Within r²SCAN0, H₄MnAs₃NS₆ [R3, #146] is found to have a magnetic moment per atom of 0.33 μB/atom.

MnCo2Al3 [I4/mmm] was studied in DFT (PBEsol), where its elastic stiffness constant C13 equals 126.0 GPa, its elastic stiffness constant C33 equals 278.6 GPa, its elastic stiffness constant C44 equals 138.1 GPa, its largest local magnetic moment (spin contribution) equals 1.598 μB, its Poisson's ratio from the Hill-averaged bulk and shear moduli equals 0.243 and its longitudinal sound velocity vl (polycrystalline) equals 7.339 km/s.